L12 FePd3 [Pm-3m], Mo substituting for Fe, 1 in 8 by r2SCAN meta-GGA (remark: doubtful) => net spin moment of the cell 32.69 μB
wolframite-type InVO4 [P2/c], Al substituting for V, 1 in 4 by GGA-PBEsol => net spin moment of the cell 2 μB, largest spin moment on one atom 0.392 μB